DFT results

CrAl14 (P42/mnm) by r2SCAN => number of electrons in occupied 3d states per Cr atom 5.3, occupied Cr 3d band center relative to the Fermi level -2.15 eV, number of electrons in occupied 3p states per Al atom 2.1, occupied Al 3p band center relative to the Fermi level -4.44 eV
La3B2N3 (P2/m) by r2SCAN => number of electrons in occupied 2p states per N atom 3.9, occupied N 2p band center relative to the Fermi level -3.50 eV
KNa3Au2Bi2 (Pm) by r2SCAN+rVV10 => number of electrons in occupied 3p states per K atom 6.0, centre of gravity of the occupied K 3p states with respect to the top of the valence band -14.49 eV, number of electrons in occupied 5d states per Au atom 9.8, centre of gravity of the occupied Au 5d states with respect to the top of the valence band -3.82 eV, number of electrons in occupied 6s states per Bi atom 1.8, centre of gravity of the occupied Bi 6s states with respect to the top of the valence band -10.43 eV
La3ZnIn2 (P4/mmm) by r2SCAN => number of electrons in occupied 5s states per In atom 1.2, occupied In 5s band center relative to the Fermi level -5.24 eV, number of electrons in occupied 5p states per In atom 2.0, occupied In 5p band center relative to the Fermi level -1.34 eV
K2CuCrS4 (Fddd) by r2SCAN+rVV10 => number of electrons in occupied 3p states per S atom 4.8, occupied S 3p band center relative to the Fermi level -3.04 eV
TaPd5Zn (P4/mmm) by r2SCAN => number of electrons in occupied 5d states per Ta atom 3.7, occupied Ta 5d band center relative to the Fermi level -3.26 eV, number of electrons in occupied 4d states per Pd atom 9.3, occupied Pd 4d band center relative to the Fermi level -3.08 eV, number of electrons in occupied 3d states per Zn atom 10, occupied Zn 3d band center relative to the Fermi level -6.91 eV
Hf4AuZn3 (Pmm2) by r2SCAN => number of electrons in occupied 5d states per Hf atom 3.3, occupied Hf 5d band center relative to the Fermi level -1.82 eV, number of electrons in occupied 5d states per Au atom 9.5, occupied Au 5d band center relative to the Fermi level -5.56 eV, number of electrons in occupied 3d states per Zn atom 9.9, occupied Zn 3d band center relative to the Fermi level -7.37 eV
AuSc6Se5 (C2/m) by r2SCAN => number of electrons in occupied 5d states per Au atom 9.5, occupied Au 5d band center relative to the Fermi level -5.53 eV, number of electrons in occupied 3d states per Sc atom 1.9, occupied Sc 3d band center relative to the Fermi level -2.92 eV, number of electrons in occupied 4p states per Se atom 4.8, occupied Se 4p band center relative to the Fermi level -4.98 eV
Na2Al2Se3 (C2/m) by r2SCAN => number of electrons in occupied 3p states per Al atom 1.8, number of electrons in occupied 4p states per Se atom 4.9, centre of gravity of the occupied Se 4p states with respect to the top of the valence band -2.79 eV
Sr5Bi3 (P63/mcm) by r2SCAN+rVV10 => number of electrons in occupied 6s states per Bi atom 1.8, occupied Bi 6s band center relative to the Fermi level -10.77 eV, number of electrons in occupied 6p states per Bi atom 4.9, occupied Bi 6p band center relative to the Fermi level -2.23 eV
washing soda (Na2CO3·10H2O) by r2SCAN+rVV10 => number of electrons in occupied 1s states per H atom 0.4, centre of gravity of the occupied H 1s states with respect to the top of the valence band -6.77 eV, number of electrons in occupied 2p states per C atom 1.4, centre of gravity of the occupied C 2p states with respect to the top of the valence band -5.69 eV, number of electrons in occupied 2p states per O atom 5.0, centre of gravity of the occupied O 2p states with respect to the top of the valence band -3.43 eV
FeB-type LaCu by r2SCAN => number of electrons in occupied 5d states per La atom 2.4, occupied La 5d band center relative to the Fermi level -1.62 eV, number of electrons in occupied 4f states per La atom 0.1, occupied La 4f band center relative to the Fermi level -1.56 eV, number of electrons in occupied 3d states per Cu atom 9.7, occupied Cu 3d band center relative to the Fermi level -3.21 eV